DFT results

Crystal, Symmetry, System, Method, Result
tetragonal VNbO4, "I-4m2, No. 119", "AFM, alternating (110) planes", PBEsol, largest on-site spin moment 1.361 Bohr magnetons; energy relative to the ferromagnetically initialized configuration 127.1 meV per V atom
monoclinic WVO4, "P21/c, No. 14", magnetic ordering: ferromagnetic, r²SCAN, density of electronic states g(E) within roughly 0.4 eV on either side of the Fermi level 0.317 states/eV per atom; spin polarization P close to the Fermi level 54.75 %; largest on-site spin moment 2.015 Bohr magnetons